Al2As3Ga2P (space group P3m1) was studied in PBEsol+D3(BJ), where its electron band mass equals 0.32 m₀.
LiNbRhTl (space group F-43m) was studied in PBEsol, where its electron band mass equals 0.34 m₀.
Within rVV10, C4H8Cl2N8Zn (space group P21/c) (at 3 GPa) is found to have an electron band mass of 2.25 m₀.
Within r2SCAN, MgPb3Se4 (space group R-3m) (under uniaxial strain of +1.5% in the [1-100] direction, other dimensions fixed) is found to have an electron band mass of 0.25 m₀.